r2SCAN+U+rVV10 gives orthorhombic TiSnO₄(010) in Cmmm an E_vac − E_VBM of 7.46 eV.

r2SCAN+U predicts that the (001) surface plane of kusachiite (bismuth cuprate) has an E_vac − E_VBM of 5.28 eV.

r2SCAN+U gives orthorhombic SrV₃O₇(001) in Pmmn an E_vac − E_VBM of 3.25 eV.

r2SCAN+rVV10 predicts that monoclinic ZnAl(HAsO₄)(AsO₄)·2H₂O(001) in P2₁ has an E_vac − E_VBM of 8.38 eV.

r2SCAN meta-GGA predicts that rhombohedral HfSn₁₅S₃₂(022̄1) in R3̄m has an E_vac − E_VBM of 5.98 eV.

r2SCAN meta-GGA gives orthorhombic LiHf₂N₃(001) in Cmcm an E_vac − E_VBM of 4.73 eV.

r2SCAN meta-GGA gives orthorhombic KCuHfS₃(010) in Cmcm an E_vac − E_VBM of 1.99 eV.

r2SCAN meta-GGA gives monoclinic Sr₂Bi₂O₂S₃(201̄) in C2/m an E_vac − E_VBM of 5.28 eV.

r2SCAN meta-GGA gives rhombohedral BiAl(BO₃)₂(101̄4) in R3̄ an E_vac − E_VBM of 6.74 eV.

r2SCAN+U+rVV10 predicts that orthorhombic MnMoTeO₆(001) in P2₁2₁2 has an E_vac − E_VBM of 7.26 eV.

r2SCAN+rVV10 gives the (22-1) surface of Ba2GeSb2 in P21/c an E_vac − E_VBM of 3.79 eV.

r2SCAN+rVV10 predicts that orthorhombic KCuZrS₃(010) in Cmcm has an E_vac − E_VBM of 2.16 eV.

r2SCAN meta-GGA gives the (013) surface of Lu2WO6 in P2/c an E_vac − E_VBM of 6.60 eV.

r2SCAN+U predicts that triclinic Nd₈YCr₇O₂₄(023̄) in P1̄ (remark: 4f levels left out) has an E_vac − E_VBM of 5.04 eV.

r2SCAN meta-GGA gives half-Heusler LiMgBi(110) in F4̄3m an E_vac − E_VBM of 4.36 eV.

r2SCAN+rVV10 gives monoclinic Cu₂CdSiSe₂S₂(100) in C2 an E_vac − E_VBM of 5.07 eV.